CaLa3Rh8(10-11) (R3m) | r2SCAN meta-GGA | surface energy: 1.6 J/m²
Sc3AlH (Pm-3m) | r2SCAN meta-GGA | largest atomic moment: 0.36 μB | magnetisation: 0.33 T | size of the spin polarisation at Fermi level: 33 % | lead of parallel spins over the best other order: 32 meV per magnetic atom
Al3LaZn (I4mm) | r2SCAN meta-GGA | bulk modulus: 77 GPa
BFGaNaO3 (P-6) | r²SCAN+rVV10 | calculated band gap: 4.8 eV